Simulation summary

TiWAl10 (space group P312, no. 149) | hybrid DFT (HSE06) | bulk modulus 116 GPa